Calculated properties

Ag3TlTiS4 (space group P-43m) by r2SCAN -> formation energy per atom -0.67 eV/atom
AuSr2AsO6 (space group C2/m, #12) by r2SCAN -> bulk modulus B_0 127 GPa
Ag2SrTe2 (space group I4/mmm, #139) by LDA (remark: doubtful: it includes the strain energy of another functional's geometry) -> formation energy per atom -0.62 eV/atom
Al2Mn2Y (space group I4/mmm, #139) by PBEsol (remark: not the ground state) -> formation energy per atom -0.08 eV/atom
VInSrBaO6 (space group F-43m, #216) by TM -> CBM effective mass 2.13 m_0
ordered Mg0.125Zn0.875S (space group I-42m, #121) by PBE0-1/3 -> calculated lowest direct bandgap 4.766 eV
KReF6 (space group Fm-3m), +3% uniaxial strain along [110] by WC -> magnetic moment 0.25 μB per atom
Hf3Pb2CaO9 (space group Cmmm, #65), at 4.5 GPa by DSH (remark: doubtful: the k-points may have missed a band edge, or a crossing of bands) -> calculated electronic band gap 4.97 eV
Ti2CuTe4 (space group C2/m, #12) by PBEsol -> bulk modulus B_0 63 GPa
ScBiO4 (space group Cmmm), at 4 GPa by BLYP -> cell volume per atom 13.7 A^3/atom
PdTiSi (space group Pnma, #62) by LDA (remark: doubtful: it includes the strain energy of another functional's geometry) -> formation energy per atom -0.93 eV/atom
ordered Cs0.5Rb0.5H (space group P4/mmm, #123) by PBEsol -> unit cell dimension a 3.631 angstrom, unit cell dimension c 7.274 angstrom, mass density 3.816 g/cm^3, mean nearest-neighbour distance 3.128 angstrom, shortest Cs–neighbor distance in the first coordination shell 3.185 angstrom, maximum first-shell bond length around cesium 3.185 angstrom